First-principles data

With r2SCAN meta-GGA, we obtain for Al on Ti's site next to Mg on Ti's site in anatase TiO2 (space group I41/amd) a binding energy E_b for (Al_Ti–Mg_Ti)^{3-} from Al_Ti^{-} + Mg_Ti^{2-} (positive if bound) of -0.16 eV.